Simulation summary

| Compound | System | Theory | Remark | Standard deviation of the full EPR spectrum due to In, Ga and H hyperfine splittings [mT] | Standard deviation σ of the entire In, Ga and H hyperfine pattern in ESR after removing the nucleus with the largest contribution [mT] | Spin participation ratio (as a fraction of a cell of about 170 atoms) |
|---|---|---|---|---|---|---|
| glassy InGaZnO4 | O vacancy holding one H (charge 0; as H on metal; the missing O was bonded to 1 Ga and 2 Zn; nearest metals Zn at 1.9 Å, Ga at 1.9 Å, Zn at 2.2 Å, Ga at 2.8 Å and Zn at 2.9 Å) | r²SCAN | not checked against measurements; a learned potential made the glass; the structure isn't a minimum in HSE06; this form is never the stable one in HSE06 | 36.0 | 9.3 | 0.047 |